Simulation summary

We ran r2SCAN meta-GGA on the (10-10) surface plane of hexagonal sodium antimonide (t_film = 9.3 Å) (remark: doubtful: it includes the strain energy of another functional's geometry) and found that its surface energy is 0.70 J/m². We ran DFT (PBE) on the (110) surface plane of Na1 Pd2 Sc1 in P4/mmm (t_film = 9.1 Å) and found that its surface energy is 0.84 J/m². When the (110) surface plane of europium hexaboride (EuB6) in Pm-3m (t_film = 11.7 Å) is calculated with DFT (PBEsol), the surface energy is 3.15 J/m². We ran RPBE+D3 on the (11-20) surface plane of As1 Ga1 In1 N1 in P3m1 (t_film = 5.6 Å) (remark: doubtful: it includes the strain energy of another functional's geometry) and found that its surface energy is 0.33 J/m². When the (010) surface plane of Si4 Ti1 Zr1 in Pmmn (t_film = 3.6 Å) is calculated with DFT (PBEsol) (remark: doubtful: it includes the strain energy of another functional's geometry), the surface energy is 1.85 J/m². When the (100) surface plane of Cd1 S1 Se4 Zn4 in Imm2 (t_film = 6.0 Å) is calculated with RPBE (remark: doubtful: it includes the strain energy of another functional's geometry), the surface energy is 0.31 J/m². We ran DFT-LDA on the (101) surface plane of La1 P2 Ru2 in I4/mmm (t_film = 11.3 Å) (remark: doubtful: it includes the strain energy of another functional's geometry) and found that its surface energy is 1.86 J/m². We ran DFT (PBE) on the (001) surface of orthorhombic MnP in Pnma (5.9 Å film) and found that its surface energy is 1.95 J/m². When the (100) surface plane of O6 Sn1 Sr2 Ti1 in I4/m (t_film = 11.1 Å) is calculated with DFT-LDA, the surface energy is 1.34 J/m². We ran DFT-LDA on the (110) surface plane of zinc-blende gallium antimonide in F-43m (t_film = 4.4 Å) (remark: doubtful: it includes the strain energy of another functional's geometry) and found that its surface energy is 0.54 J/m². We ran DFT (PBE) on the (010) surface plane of Al2 As1 Ga2 P3 in Cm (t_film = 7.9 Å) and found that its surface energy is 0.76 J/m². When the (11-20) surface plane of Cd2 Hg2 Te5 Zn1 in R3m (t_film = 9.3 Å) is calculated with Stillinger-Weber (force field), the surface energy is 0.53 J/m². When the (100) surface plane of sodium tetraselenophosphate (Na3PSe4) in P-421c (t_film = 18.4 Å) is calculated with DFT (PBE), the surface energy is 0.21 J/m². When the (11-20) surface plane of C40 tungsten disilicide (t_film = 3.1 Å) is calculated with r2SCAN+rVV10+SOC, the surface energy is 2.39 J/m². We ran optB88-vdW on the (11-20) surface plane of Al3 As4 Ga2 Sb1 in R3m (t_film = 6.2 Å) (remark: doubtful: it includes the strain energy of another functional's geometry) and found that its surface energy is 0.77 J/m². We ran PET-OMat-S (machine-learned potential) on the (100) surface plane of tetragonal zirconium oxysulfide in P4/nmm (t_film = 9.0 Å) and found that its surface energy is 0.77 J/m². When the (100) surface plane of Hf3 O8 W1 in Cmmm (t_film = 6.8 Å) is calculated with PET-OMat-S (machine-learned potential), the surface energy is 0.96 J/m². When the (11-20) surface plane of Cd1 Pb1 Se1 Te1 in P3m1 (t_film = 9.2 Å) is calculated with PET-OMAD-S+D3(BJ) (machine-learned potential), the surface energy is 0.35 J/m². When the (010) surface plane of Ge2 S1 Te1 in Cm (t_film = 10.0 Å) is calculated with PET-OMat-S (machine-learned potential), the surface energy is 0.30 J/m². We ran DFT (PBE) on the (110) surface plane of Ag2 Al1 Sc1 in Fm-3m (t_film = 4.6 Å) (remark: doubtful: it includes the strain energy of another functional's geometry) and found that its surface energy is 1.25 J/m². When the (110) surface plane of Fe1 Mn1 Ni2 in Pmmm (t_film = 8.0 Å) is calculated with MEAM (force field) (remark: not the ground state), the surface energy is 1.74 J/m². As measured, MgO (Fm-3m) has a surface energy of 1.2 J/m² (single crystal, solid-vapour). When the (110) surface plane of periclase (magnesium oxide) (t_film = 22.3 Å) is calculated with DFT (PBE) (remark: doubtful: it includes the strain energy of another functional's geometry), the surface energy is 2.16 J/m². When the (11-20) surface plane of C1 Sc2 Se1 in R-3m (t_film = 7.0 Å) is calculated with CHGNet 0.3.0 (machine-learned potential), the surface energy is 1.11 J/m². We ran MEAM (force field) on the (110) surface plane of rhodium (Rh) in Fm-3m (t_film = 8.0 Å) and found that its surface energy is 2.92 J/m². We ran PW91 on the (010) surface plane of Pt2 Y1 Zr1 in Amm2 (t_film = 7.0 Å) (remark: doubtful: it includes the strain energy of another functional's geometry) and found that its surface energy is 1.51 J/m². When the (10-11) surface of IrTe2 in P-3m1 (8.6 Å film) is calculated with DFT (PBE), the surface energy is 0.53 J/m². When the (010) surface plane of tantalum pentoxide (Ta2O5) in Pmmn (t_film = 13.1 Å) is calculated with PET-OMAD-S (machine-learned potential) (remark: doubtful), the surface energy is 0.76 J/m². When the (11-20) surface plane of C1 Hf2 N3 Zr2 in R3m (t_film = 6.4 Å) is calculated with DFT (PBE) (remark: doubtful: it includes the strain energy of another functional's geometry), the surface energy is 2.98 J/m². When the (10-10) surface plane of hafnium nitride (HfN) in P63/mmc (t_film = 8.2 Å) is calculated with vdW-DF2 (remark: doubtful: it includes the strain energy of another functional's geometry), the surface energy is 1.74 J/m². We ran DFT (PBE) on the (11-20) surface plane of C1 P1 Ti1 W1 in R3m (t_film = 6.3 Å) (remark: doubtful: it includes the strain energy of another functional's geometry) and found that its surface energy is 2.10 J/m². We ran DFT-LDA on the (10-10) surface plane of Al1 Cu1 in R-3m (t_film = 6.4 Å) (remark: doubtful: it includes the strain energy of another functional's geometry) and found that its surface energy is 1.17 J/m². We ran PET-OMat-S (machine-learned potential) on the (100) surface plane of dimanganese arsenide (Mn2As) in P4/nmm (t_film = 8.9 Å) and found that its surface energy is 1.28 J/m².